Rb2AgSb in #63
functional: HLE17
m_e*: 0.27 m_0

Ir4As4Te3Se in R3
functional: DFT (r2SCAN)
m_e*: 0.37 m_0

SrAg2S2 in #164
functional: DFT-PBEsol
m_e*: 0.14 m_0

ZnInAsSe in R3m
functional: DFT (r2SCAN)
m_e*: 0.06 m_0

Zn8S3SeTe4 in #156
functional: DFT (r2SCAN)
m_e*: 0.17 m_0

SnSi5 in Cmc21
functional: GLLB-SC
m_e*: 0.26 m_0

Si2STe3 in Cm
functional: r2SCAN+D3(BJ)
m_e*: 0.53 m_0

Na3TaS4 in I-42m
functional: hybrid DFT (HSE06)
m_e*: 1.02 m_0

Be5Se2Te3 in I-4m2
functional: MS2
m_e*: 0.41 m_0

In6PAs5 in #21
functional: DFT (r2SCAN)
remark: doubtful: the gap is so narrow that the bands may be inverted
m_e*: 0.02 m_0

MgCdZn3Se5 in #44
functional: AM05
m_e*: 0.12 m_0

Sr4PbTe3Se2 in Cm
functional: DFT-PBEsol
remark: doubtful
m_e*: 0.39 m_0